First-principles data

Task: estimate the r²SCAN+rVV10 result for Cs₂PdF₆ in Fm-3m.
Answer: compression modulus 21 GPa

Task: estimate the r²SCAN+rVV10 result for CeZnPN in R-3m.
Answer: magnetization M 0.0 μB per atom